Calculated properties

crystal & symmetry & case & functional & result \\
\hline
Hf2GeSiSe2 & P-4m2 & - & PBE & formation energy from the elements -0.96 eV atom⁻¹ \\
CrWMoC2 & R3m & at the lattice parameters of TiWMoC2 & PBE & net magnetic moment μ 0.13 μB/atom \\
SnC3 & P-4m2 & - & BLYP & shear modulus (VRH average) 94.71 GPa; Young's modulus E in the Hill approximation 237.8 GPa; C11 327.2 GPa; C12 32.09 GPa; C13 89.21 GPa \\
C40 VSi2 & P6422 & -1.6% uniaxial strain along [11-20] & r2SCAN & electronic DOS in a window of about ±0.2 eV centered on the Fermi energy 0.548 states/eV per atom; ΔE vs. the undeformed cell 4.105 meV atom⁻¹; uniaxial stress (+ tensile, − compressive) -6.490 GPa \\
Y2GeSiO7 & Cm & -1.5% (010) biaxial strain & HSE06@PBE & computed smallest valence-to-conduction band gap at the same k-point 6.214 eV \\
LaYCuS4 & I4mm & at 5 GPa & PBEsol & volume change -4.889 % \\
Sc2AsPO8 & I-4m2 & uniaxial [100] strain of +1% & PBE & hole effective mass (harmonic mean over directions) 3.130 mₑ; ΔE vs. the undeformed cell 0.601 meV atom⁻¹; uniaxial stress (+ tensile, − compressive) 1.860 GPa \\
Ga2AlP3 & P3m1 & - & PBE & formation energy from the elements -0.53 eV atom⁻¹ \\